SnWO5 in P-1 / r2SCAN+rVV10 / theoretical minimum direct energy gap: 2.51 eV
Cs$_{2}$Fe$_{2}$HfO$_{3}$(PO$_{4}$)$_{2}$ in P321, No. 150 / HSE06 / mean atomic volume: 17.0 Å3/atom
K$_{8}$Pb$_{2}$O$_{7}$(O$_{2}$) in P1, No. 1 / r²SCAN / modulus of rigidity (G): 12 GPa / modulus of elasticity in tension: 32 GPa
Bi$_{2}$ZrO$_{5}$ in P1, No. 1 / r2SCAN+rVV10 / net magnetic moment μ: 0.00 Bohr magnetons per atom
rutile-type iridium dioxide, plane: (0 0 1), along: 1 1 0 / r²SCAN / τ$_{ideal}$: 42.8 GPa / critical shear strain γ$_{c}$ at peak stress: 40 %
FeVF5 in P42/mnm / r2SCAN+U / formation energy: -2.87 eV/atom
HgCd3Te4 in P-43m, temperature: 300 / r2SCAN+rVV10 / lattice thermal conductivity along the c axis at room temperature (BTE, r2SCAN): 1.24 W/mK
Hf$_{2}$GeO$_{6}$ in P2$_{1}$/c, No. 14 / r²SCAN / calculated density: 9.12 g/cc / energy above the convex hull of competing phases: 19 meV/atom / atomisation energy per atom: 6.87 eV/atom
BiRhO$_{3}$ in Cmcm, No. 63 / SCAN / theoretical minimum direct energy gap: 1.34 eV
SnIrTeSe$_{6}$ in P$\bar{3}$m1, No. 164 / r2SCAN+rVV10 / theoretical band gap: 0.00 eV
titanium tritelluride(100) surface in P2$_{1}$/m, No. 11 / r2SCAN+rVV10 / E$_{vac}$ − E$_{F}$: 4.62 eV
Pd$_{2}$Au$_{2}$MoTe$_{5}$ in C2/m, No. 12 / r2SCAN+rVV10 / maximum magnetic moment on an individual atom: 1.42 μ_B / net magnetization: 0.00 T / spin polarization ratio at the Fermi energy (absolute value): 0.00 % / ferromagnetic stabilization energy relative to the lowest competing magnetic order: -29 meV per magnetic atom
In$_{2}$MoO$_{6}$ in P2$_{1}$/c, No. 14, ISPIN = 1 / r²SCAN / formation energy: -1.91 eV/atom
NaMgScWO$_{6}$ in P2$_{1}$, No. 4 / r²SCAN / calculated density: 5.73 g/cc / energy above the convex hull of competing phases: 21 meV/atom / atomisation energy per atom: 6.04 eV/atom
Cd2SbAs in Pca21, (111) surface / r2SCAN+rVV10 / specific surface energy: 0.59 J m-2
CrTc$_{2}$O$_{2}$F$_{7}$(211) surface in C2/c, No. 15 / r2SCAN+U / specific surface energy: 1.16 J m-2